Calculated properties

We ran DFT (r2SCAN) on NdIr4B4 (P42/n) and found that its mean Bader basin volume (Nd) is 17.9 Å³, its mean Bader basin volume (Ir) is 17.5 Å³ and its mean Bader basin volume (B) is 7.1 Å³.

When Pd2Pt (I4/mmm) is calculated with DFT (r2SCAN), the mean Bader basin volume (Pd) is 14.5 Å³ and the mean Bader basin volume (Pt) is 16.3 Å³.

When orthorhombic Sr<sub>4</sub>Y<sub>2</sub>Fe<sub>6</sub>O<sub>15</sub> (Fmm2, No. 42) is calculated with r²SCAN+U, the mean Bader basin volume (Sr) is 16.9 Å³, the mean Bader basin volume (Y) is 11.8 Å³, the mean Bader basin volume (Fe) is 9.4 Å³ and the mean Bader basin volume (O) is 13.4 Å³.

We ran DFT (r2SCAN) on Cu5Zn4 (I4/mmm) and found that its mean Bader basin volume (Cu) is 12.3 Å³ and its mean Bader basin volume (Zn) is 12.6 Å³.